Computed values

| Crystal | System | Method | Result |
|---|---|---|---|
| layered hexagonal aluminium nitride | C(N), 1 in 24 | DFT-PBEsol | substitutional energy 4.66 eV |
| cuprostibite (dicopper antimonide) | (100)-oriented surface, 6.1 Å film | PET-OMat-S (machine-learned potential) | γ_surf 0.89 J/m2 |